DFT results

r2SCAN predicts that orthorhombic CoNbNiSi$_{2}$Ti [Pmn2$_{1}$, orthorhombic] has an elastic shear modulus of 126 GPa and an elastic modulus (E) of 315 GPa.